DFT results

Task: estimate the HSEsol result for Si_{O} (site 2 of 5) in β-magnesium molybdate (space group C2/m) (substitution level 1/32) (remark: doubtful: differences from other cells or methods may come from unequal k-meshes, smearings or other settings).
Answer: largest atomic spin magnetic moment 0.430 μB